{"formula": "trigonal NbSeS", "sg": "P-3m1", "case": "on the lattice of MoSeS", "xc": "DFT-LDA", "N(E) within ~0.4 eV of EF [states/eV per atom]": 0.748}
{"formula": "orthorhombic NbW3S8", "sg": "Pmm2", "case": "+2.25% shear strain between [100] and [001]", "xc": "DFT-LDA", "N(E) within ~0.4 eV of EF [states/eV per atom]": 0.230}
{"formula": "monoclinic Hf3C2N", "sg": "C2/m", "case": "+1.5% biaxial strain in the (010) plane", "xc": "DFT (r2SCAN)", "N(E) within ~0.4 eV of EF [states/eV per atom]": 0.180, "energy difference ΔE with respect to the unstrained lattice [meV atom⁻¹]": 9.892, "mean in-plane normal stress in the tension-positive convention [GPa]": 8.675}
{"formula": "Ti8N5", "sg": "P-4m2", "case": "+0.75% biaxial strain in the (100) plane", "xc": "DFT (PBEsol)", "N(E) within ~0.4 eV of EF [states/eV per atom]": 0.551, "energy difference ΔE with respect to the unstrained lattice [meV atom⁻¹]": 1.351, "mean in-plane normal stress in the tension-positive convention [GPa]": 2.762}
{"formula": "orthorhombic Sc3AlB2N6", "sg": "Amm2", "case": "on the lattice of Ga3AlB2N6", "xc": "rev-vdW-DF2", "remark": "doubtful", "N(E) within ~0.4 eV of EF [states/eV per atom]": 0.125}
{"formula": "cubic MoSTe", "sg": "F-43m", "xc": "DFT (r2SCAN)", "N(E) within ~0.4 eV of EF [states/eV per atom]": 0.665}
{"formula": "Li2TaNbP2Cl2", "sg": "P-6m2", "xc": "PW91", "N(E) within ~0.4 eV of EF [states/eV per atom]": 0.562}
{"formula": "WGe2SiO8", "sg": "Immm", "case": "+2.4% biaxial strain in the (001) plane", "xc": "DFT (PBE)", "N(E) within ~0.4 eV of EF [states/eV per atom]": 0.229, "energy difference ΔE with respect to the unstrained lattice [meV atom⁻¹]": 16.24, "mean in-plane normal stress in the tension-positive convention [GPa]": 10.59}
{"formula": "orthorhombic Ti2NbVSi8", "sg": "C222", "xc": "DFT (r2SCAN)", "N(E) within ~0.4 eV of EF [states/eV per atom]": 0.291}
{"formula": "Sb4SeS", "sg": "P3m1", "xc": "DFT-LDA", "remark": "doubtful", "N(E) within ~0.4 eV of EF [states/eV per atom]": 0.466}
{"formula": "LiMg2Mn3O8", "sg": "R3m", "case": "at 15 GPa", "xc": "DFT (PBEsol)", "N(E) within ~0.4 eV of EF [states/eV per atom]": 0.191, "spin polarization near EF [%]": -97.60, "largest local magnetic moment (spin contribution) [μB]": 2.453}
{"formula": "hexagonal Hf3Al3C5", "sg": "P63/mmc", "xc": "r²SCAN+SOC", "N(E) within ~0.4 eV of EF [states/eV per atom]": 0.076}
{"formula": "orthorhombic W4CoAl7", "sg": "Imm2", "xc": "DFT-LDA", "N(E) within ~0.4 eV of EF [states/eV per atom]": 0.646}
{"formula": "monoclinic Nb2W2Se5Te3", "sg": "Pm", "xc": "DFT-LDA", "N(E) within ~0.4 eV of EF [states/eV per atom]": 0.413}
{"formula": "trigonal NiMoAl10", "sg": "P312", "case": "-0.5% biaxial strain in the (0001) plane", "xc": "DFT (PBE)", "N(E) within ~0.4 eV of EF [states/eV per atom]": 0.497, "energy difference ΔE with respect to the unstrained lattice [meV atom⁻¹]": 0.360, "mean in-plane normal stress in the tension-positive convention [GPa]": -0.769}
{"formula": "trigonal Au5CoSn6", "sg": "P-3m1", "xc": "DFT (PBEsol)", "N(E) within ~0.4 eV of EF [states/eV per atom]": 0.443}
{"formula": "rhombohedral Rb4Au7Sn2", "sg": "R-3m", "case": "+0.75% uniaxial strain along [0001]", "xc": "DFT (r2SCAN)", "N(E) within ~0.4 eV of EF [states/eV per atom]": 0.244, "energy difference ΔE with respect to the unstrained lattice [meV atom⁻¹]": 0.209, "uniaxial stress (tension positive) [GPa]": 0.308}
{"formula": "monoclinic HfNb2TiO8", "sg": "Pm", "xc": "DFT (r2SCAN)", "N(E) within ~0.4 eV of EF [states/eV per atom]": 0.437}
{"formula": "trigonal TiMo2NbS8", "sg": "P3m1", "xc": "PBE+D3(BJ)", "N(E) within ~0.4 eV of EF [states/eV per atom]": 0.301}
{"formula": "hexagonal Co5Ni2SiGe3", "sg": "P-6m2", "case": "at 3 GPa", "xc": "DFT (PBEsol)", "N(E) within ~0.4 eV of EF [states/eV per atom]": 0.868, "spin polarization near EF [%]": -24.09, "largest local magnetic moment (spin contribution) [μB]": 0.825}
{"formula": "monoclinic HfWTi2O8", "sg": "Cm", "case": "+3% uniaxial strain along [010]", "xc": "DFT (r2SCAN)", "N(E) within ~0.4 eV of EF [states/eV per atom]": 0.290, "energy difference ΔE with respect to the unstrained lattice [meV atom⁻¹]": 10.73, "uniaxial stress (tension positive) [GPa]": 9.043}
{"formula": "SrLiSn", "sg": "P63/mmc", "case": "+1.5% biaxial strain in the (0001) plane, other dimensions held", "xc": "DFT-LDA", "remark": "doubtful", "N(E) within ~0.4 eV of EF [states/eV per atom]": 0.218}
{"formula": "PdSb2", "sg": "Pa-3", "case": "-1% uniaxial strain along [110]", "xc": "DFT (PBEsol)", "N(E) within ~0.4 eV of EF [states/eV per atom]": 0.335, "energy difference ΔE with respect to the unstrained lattice [meV atom⁻¹]": 0.580, "uniaxial stress (tension positive) [GPa]": -0.781}
{"formula": "cubic thorium dodecaboride (ThB12)", "sg": "Fm-3m", "xc": "DFT (PBEsol)", "N(E) within ~0.4 eV of EF [states/eV per atom]": 0.128}